First-principles data

We ran SOGGA on Sb substituting for Se (site 8 of 10) in Ta2Nb2MoSe10 (space group Cm) (1 in 30) and found that its density of states within about 0.4 eV of the Fermi level is 0.589 states/eV per atom.
When the neutral point defect Vac_Zr in a sheet of BrHSZr (48-atom cell) is calculated with r2SCAN, the height between the outermost atoms is 3.850 Å, the mean outward shift of the defect site's first shell of neighbours is -1.608 Å and the largest shift of a host atom is 2.407 Å.
When the (11-20) surface of PbGeTeO6 (space group P312) (5.1 Å film) is calculated with HSE06, the theoretical smallest direct gap is 4.646 eV.
We ran PET-OMat-S (machine-learned potential) on the hexagonal CaHg2(11-20) surface (space group P6/mmm, hexagonal) (12.2 Å film) and found that its surface energy is 0.54 J/m².
When the tetragonal AlAu4Ti3(100) surface (space group I4/mmm, tetragonal) (11.0 Å film) is calculated with r2SCAN, the theoretical band gap is 0.00 eV.
We ran rev-vdW-DF2 on trigonal BiGa3Sb2Se6Te3 (space group P31m, trigonal) and found that its formation energy is -0.27 eV per atom.
We ran HSE06 on monoclinic FeSSe (space group P2_1/c, monoclinic) and found that its theoretical smallest direct gap is 2.679 eV.
We ran r2SCAN on a B-on-Zn substitution in Be3ZnSe4 (space group No. 215) (site fraction 1/8) and found that its lattice constant a is 5.265 Å, its mean distance from the doped site to its 4 nearest neighbours is 2.132 Å and its change in volume per atom is -1.545 %.
When tetragonal GaNaSe2 (space group I-42d, tetragonal) is calculated with SOGGA, the highest zone-centre vibration of the computed cell is 258.9 cm⁻¹.
When tetragonal Rh2SnY (space group I4/mmm, tetragonal) is calculated with r2SCAN, the lattice constant a is 4.492 Å and the lattice constant c is 7.137 Å.
When the point defect C_N (next to 2 Ge) in monoclinic GeN4Y2Zn (space group Pm, monoclinic) (1 in 16) is calculated with HSE06 (remark: doubtful: it includes the strain energy of another functional's geometry), the substitution energy is 2.59 eV.
When a neutral Ba interstitial in Ba5Sr4Ca4 (space group P-1) (26-atom cell, from the pure elements) is calculated with PET-OMat-S (machine-learned potential) (remark: doubtful: the cells may differ in a second way, such as a distortion that only some of them made, so their differences needn't come from the stated change), the formation energy is 0.94 eV.